First-principles data

compound & space group & case & observed & theory & remark & work function φ [eV] \\
\hline
PdNiGeSi & Pmn21 & (100) surface, 8.4 Å film & - & PBE & - & 4.59 \\
PdTaNbS₆ & Cm & ultrathin sheet, 1-layer-thick film & - & PBE+D3(BJ) & - & 5.58 \\
ordered Mg₀.₆Zn₀.₄O & C2/m & (1 0 0) slab, 17.3 Å slab & - & PBEsol & - & 5.19 \\
NiZnAl₄ & I422 & (1 0 0) slab, 6.0 Å slab & - & LDA & - & 4.52 \\
TiMoC2 & R-3m & (11-20) surface, 7.6 Å film & - & PBEsol & - & 4.12 \\
Ga₂Ta₃ & P4/mbm & (1 0 0) slab, 3.4 Å slab & - & PBEsol & - & 4.51 \\
InSbSeTe₂ & R3m & ultrathin sheet, 2L & - & LDA+SOC & doubtful & 4.52 \\
V₂Al₅ & P4/mbm & (1 0 0) slab, 13.4 Å slab & - & PBEsol & - & 4.24 \\
HfZrCN & R3m & (112̄0) slab, 4.9 Å slab & - & PBE & - & 3.35 \\
CoRhAl₂ & P4/mmm & (1 1 0) slab, 4.2 Å slab & - & PBE & - & 4.68 \\
ordered SnS₀.₅Se₀.₅ & R3̄m & (112̄0) slab, 6.2 Å slab & - & r2SCAN & - & 4.13 \\
titanium monosilicide & - & (001)-cut slab, thickness ≈ 10 Å & - & AM05 & - & 3.78 \\
vulcanite (copper(II) telluride) & - & ultrathin sheet, 1-layer-thick film & - & PBEsol+D3(BJ) & - & 4.39 \\
Sc₂Al & P6₃/mmc & (101̄0) slab, 12.6 Å slab & - & LDA & - & 3.32 \\
4H-germanium & - & (0001) slab, H-capped slab of thickness 20.0 Å & - & PBE & - & 4.28 \\
VPtSSe₃ & Pm & ultrathin sheet, 1-layer-thick film & - & PBE+D3(BJ) & - & 4.64 \\
TiNiGe₂ & Pmn2₁ & (0 1 0) slab, 11.5 Å slab & - & r2SCAN & - & 4.09 \\
alpha-strontium disilicide & - & (0 0 1) slab, 8.1 Å slab & - & PBEsol & - & 3.65 \\
manganese monophosphide & - & (001)-cut slab, ~9 Å thick, outermost P replaced by B & - & PBE & - & 4.62 \\
NaSn₂ & Fmmm & (1 0 0) slab, 7.0 Å slab & - & PBEsol & - & 3.47 \\
tricobalt boride & Pnma & (0 0 1) slab, 8.7 Å slab & - & PBEsol & - & 5.05 \\
zincblende titanium monocarbide & F4̄3m & (1 1 0) slab, 5.0 Å slab & TiC (Fm-3m): work function = 3.7 eV ((110) face) & LDA & - & 3.84 \\
RuFe & - & (110)-cut slab, ~8 Å thick, outermost Ru replaced by Rh & - & PBE+rVV10L & - & 4.92 \\
4H-copper & P6₃/mmc & (101̄0) slab, 4.5 Å slab & Cu (Fm-3m): work function = 4.7 eV (photoelectric) & rSCAN & - & 4.83 \\